InGaZnO4 (amorphous), Ga atom (bonded to 4 O; 3.00 Å from the defect) at an O vacancy holding one H (charge +1; as H on metal; the missing O was bonded to 2 In, 1 Ga and 1 Zn; nearest metals In at 2.0 Å, Zn at 2.1 Å, Ga at 2.2 Å, In at 2.8 Å and Zn at 3.2 Å) | r2SCAN (remark: not checked against measurements; a learned potential made the glass; without the cell's charged background, about 0.2 eV higher per unit of positive charge; with the core hole its sign may differ) | initial-state Ga 1s binding-energy shift (relative to its element's mean in the defect-free film): 0.04 eV | initial-state Ga 1s binding-energy shift (relative to the same atom without the defect): 0.10 eV
clean TiC(100) surface, (dimethylamino)trimethylsilane adsorbed, 1.21 nm² supercell | optB88-vdW//r2SCAN+rVV10 (remark: not checked against measurements) | molecular adsorption energy (negative if bound): -1.10 eV
F⁻-induced Si–H bond scission in the SiGe model cluster SiH2(GeH3)–H in water, 3 extra explicit H2O, [etchant] = 1 M, associative pathway | ωB97M-V/SMD//B3LYP-D4 (remark: this method missed its lab check) | gas-phase electronic part of the Gibbs energy barrier at 25 °C: 6.6 kJ/mol | continuum solvation part of the Gibbs energy barrier at 25 °C: 56.4 kJ/mol | zero-point part of the Gibbs energy barrier at 25 °C: 0.5 kJ/mol | thermal enthalpy part of the Gibbs energy barrier at 25 °C: -2.1 kJ/mol | entropic (-TΔS) part of the Gibbs energy barrier at 25 °C: 54.4 kJ/mol
O + Ni system (two neutral atoms in free space), lowest-energy electronic solution found, head-on encounter, energy as ECM | scalar-relativistic PBE0 (remark: not checked against measurements) | distance of closest approach (at 1 eV): 1.252 Å | distance of closest approach (at 3 eV): 1.207 Å | distance of closest approach (at 10 eV): 1.101 Å | distance of closest approach (at 30 eV): 0.948 Å | distance of closest approach (at 100 eV): 0.735 Å | distance of closest approach (at 300 eV): 0.552 Å
the aqueous oxidation of the Ge-H bond of Ge(GeH3)(OH)2-H (a cluster model of germanium) by H2O2, 3 further explicit waters, etchant at 1 mol/L, one-step oxidation | PBE0-D3(BJ)/SMD//B3LYP-D4 (remark: this method missed its lab check; B3LYP-D4 and ωB97M-V disagree, so the saddle may be misplaced; ωB97M-V's barriers for Ge and SiGe are far above those from measured etch rates) | Gibbs energy barrier at 25 °C (largest rise from the reactants or any minimum reached first): 126.1 kJ/mol | log10 of the Eyring rate per bond in s⁻¹ (25 °C, 1 mol/L of etchant): -9.3
OH-functionalized amorphous SiO2 at 4.1 OH/nm², etch step (*O)2Si(OH)2 + H2O(g) → (*O)Si(OH)3 + *OH (H2O breaking the Si-O back bond; once the site has reacted with 1 H2O), initial d(Si-O) = 1.62, 1.63, 1.63, 1.64 Å at the reacting Si, 1.63 Å bond broken, cell area 1.45 nm² | r2SCAN+rVV10 (remark: one patch of a glass that a learned potential made; one site of one small amorphous model; the surface is metastable, as it has a lower form; charges from the smooth valence density) | Bader charge of the reacting Si atom at the transition state: 3.23 e | Bader charge of the reacting H atom at the transition state: 0.68 e
decomposition of surface-bound Ir(cyclo-CCH2CH2CHCHCH2CH2CH) to adsorbed Ir and adsorbed cyclo-CCH2CH2CHCHCH2CH2CH on iridium (111) | RPBE//rev-vdW-DF2 (remark: the barrier may be too low, as DFT didn't follow the whole path; a much lower path may exist; DFT didn't follow the whole path) | activation barrier from the adsorbed reactant: 1.99 eV
HfZrO4 (Pc), La on Hf's site, polar orthorhombic phase, Hf and Zr in alternate (001) planes, charge 0, spin 1/2, about C1 symmetry, nucleus: Zr with 7 O at 2.03 to 2.27 Å, 2.27 Å from the atom with the most spin | DD-PBE0 on HSE06 geometries (remark: a lower, rearranged state exists; the defect's images may have set the spin's place; the isotropic part is numerically unsure by about 3 MHz; the isotropic part lacks core polarization) | isotropic ⁹¹Zr hyperfine coupling a: 4.22 MHz